Simulation summary

[PBEsol ΔSCF on r2SCAN+rVV10 geometries] β-Si3N4(0001) with 6.0 NH2 and 6.0 NH per nm², Mo atom (in C10H24MoN3; bonded to 3 N, and to N of the surface) of the adsorbed product of the step N-H* + Mo(NtBu)2(NMe2)2 → N-Mo(NtBu)2(NMe2)* + HNMe2, coverage 0.67 per nm² (remark: not checked against measurements; the product may have lower forms; less sure for a transition metal in a compound): core-level Mo 3d5/2 binding-energy shift (relative to Mo bonded to 4 N in gaseous Mo(NtBu)2(NMe2)2) = -0.77 eV
[r2SCAN ΔSCF on r2SCAN+rVV10 geometries] clean RuAl(110), Mo atom (bonded to 5 Cl, and to Al of the surface) of intact adsorbed MoCl5, coverage 1.00 per nm² (remark: not checked against measurements; at best metastable, as a reacted form is lower; about the mean of a spin-split line; less sure for a transition metal in a compound): initial-state part of the Mo 3d5/2 shift (relative to Mo bonded to 6 C in gaseous hexacarbonylmolybdenum, after adding the adsorbate-free surface's work function) = 1.54 eV
[transition-state theory on rev-vdW-DF2//r2SCAN+rVV10 (no better than guessing on published processes)] bare Si(100), with buckled dimers (p(2×2)) versus amorphous Si3N4 with 4.3 NH2 and 4.3 NH per nm², initial uptake of PCl3 with no inhibitor, precursor at 10 Pa (remark: this method missed its lab check on sticking probabilities; first steps on ideal surfaces, not a film's selectivity; one patch of a glass that a learned potential made; the slab has a lower form; this approach missed its lab check on selectivity; uptake on bare Si may be too high): log₁₀ of the uptake rate on bare Si relative to that on Si3N4 (T = 400 °C) = 1.0, log₁₀ of the uptake rate on bare Si relative to that on Si3N4 (T = 500 °C) = 1.4, log₁₀ of the uptake rate on bare Si relative to that on Si3N4 (T = 600 °C) = 1.4
[r2SCAN molecular dynamics] bare buckled-dimer Si(100)-p(2×2) + Cl (6.8 nm⁻²), recoil ejection of Cl from the surface, kick along the outward normal to the Cl atom, which has 1 Cl-Si bond to the surface and is outermost, 1.18 nm² cell at 0 K, one trajectory after a recoil of 5.109 eV: peak retarding force on the recoiling chlorine atom = 2.74 eV/Å, chlorine height increase Δh at peak force = 0.60 Å, trajectory angle to the surface normal upon detachment of the chlorine = 21 deg, kinetic energy of Cl parallel to the surface at the moment of escape = 0.07 eV, E_kin of the slab at the instant the ejected Cl clears the surface = 0.35 eV, max. displacement in the slab as the Cl gets clear = 0.27 Å